Computed values

1. BaFeAtO6 (P312): r2SCAN+U unsigned on-site spin magnetic moment (Fe, w/ SOC) 4.00 μ_B
2. GdY2PtAu2In3 (Amm2): DFT (r2SCAN) unsigned on-site spin magnetic moment (Gd, w/ SOC) 7.08 μ_B
3. MnCr2WO8 (Cmmm): r2SCAN+U unsigned on-site spin magnetic moment (Mn, w/ SOC) 2.62 μ_B, unsigned on-site spin magnetic moment (Cr, w/ SOC) 2.31 μ_B
4. K5PuO6 (C2/m): DFT (r2SCAN) unsigned on-site spin magnetic moment (Pu, w/ SOC) 1.11 μ_B, net spin moment with SOC 0.97 μB per formula unit